Nb15Rh (Pm-3m), Sc substituting for Nb (site 4 of 4), 1 in 30 | HISS | electronic density of states near the Fermi level (within about 0.4 eV) 0.938 states/eV per atom
Sc8P3S4O (R-3m), Se substituting for P, 1 in 6 | DFT-HSE06 | electronic density of states near the Fermi level (within about 0.4 eV) 0.337 states/eV per atom
monoclinic InLa$_3$Mg$_2$ (C2/m, no. 12) | DFT-PBEsol | electronic density of states near the Fermi level (within about 0.4 eV) 0.959 states/eV per atom
orthorhombic Ga(110) surface (Cmcm, no. 63), 15.7 Å thick layer | SOGGA | electronic density of states near the Fermi level (within about 0.4 eV) 0.379 states/eV per atom
tetragonal Nb$_2$Ti$_5$HfN$_8$ (I4/mmm, no. 139) | TASK | electronic density of states near the Fermi level (within about 0.4 eV) 0.405 states/eV per atom
L12 Co$_3$Ta, Li replacing Co, 1/24 substitution | SOGGA11 | electronic density of states near the Fermi level (within about 0.4 eV) 1.225 states/eV per atom
orthorhombic Ni$_2$TaTiSi$_2$ (Amm2, no. 38), neutral Si vacancy (10-fold site), 24-atom supercell | MS-B86bl | electronic density of states near the Fermi level (within about 0.4 eV) 0.630 states/eV per atom
trigonal FeMn$_2$Sr$_3$O$_9$ (P3m1, no. 156) | optB88-vdW | electronic density of states near the Fermi level (within about 0.4 eV) 0.294 states/eV per atom | spin polarization P close to the Fermi level 20.17 % | maximum site-projected spin moment 2.808 μB